Simulation summary

Q: What does DFT-r2SCAN give for interstitial C in Hf11N12 (P-1)?
A: The binding energy of an extra carbon atom to the host lattice is -3.93 eV, the excess volume of the cell with one added C atom over the pristine cell is 6.8 Å^3 and the total magnetic moment of the cell with one extra C atom relative to the pristine cell is 0.00 Bohr magnetons.

Q: What does DFT-r2SCAN give for C in an interstitial position (Cᵢ) in alpha-NiS?
A: The binding energy of an extra carbon atom to the host lattice is -4.31 eV, the excess volume of the cell with one added C atom over the pristine cell is 12.3 Å^3 and the total magnetic moment of the cell with one extra C atom relative to the pristine cell is 0.00 Bohr magnetons.

Task: estimate the DFT-r2SCAN result for C in an interstitial position (Cᵢ) in NiCu₁₅ (#187).
Answer: binding energy of an extra carbon atom to the host lattice -1.80 eV, excess volume of the cell with one added C atom over the pristine cell 9.1 Å^3 and total magnetic moment of the cell with one extra C atom relative to the pristine cell 0.00 Bohr magnetons

Task: estimate the DFT-r2SCAN result for interstitial C in TiS (P63/mmc).
Answer: binding energy of an extra carbon atom to the host lattice -2.88 eV, excess volume of the cell with one added C atom over the pristine cell 13.5 Å^3 and total magnetic moment of the cell with one extra C atom relative to the pristine cell 0.00 Bohr magnetons

Task: estimate the DFT-r2SCAN result for C in an interstitial position (Cᵢ) in ScRhAl₅ (#123).
Answer: binding energy of an extra carbon atom to the host lattice -0.66 eV, excess volume of the cell with one added C atom over the pristine cell 6.2 Å^3 and total magnetic moment of the cell with one extra C atom relative to the pristine cell 0.00 Bohr magnetons

Q: What does DFT-r2SCAN give for C in an interstitial position (Cᵢ) in GaTi₈N₄ (#87) (remark: with one N atom pushed out of its site, with the framework broken)?
A: The binding energy of an extra carbon atom to the host lattice is 0.81 eV.

Q: What does DFT-r2SCAN give for interstitial C in Y3Ni19B10 (C2/m) (remark: with the framework broken)?
A: The binding energy of an extra carbon atom to the host lattice is -1.74 eV.

Task: estimate the DFT-r2SCAN result for C in an interstitial position (Cᵢ) in ScO (#59).
Answer: binding energy of an extra carbon atom to the host lattice 0.00 eV, excess volume of the cell with one added C atom over the pristine cell 9.0 Å^3 and total magnetic moment of the cell with one extra C atom relative to the pristine cell 0.02 Bohr magnetons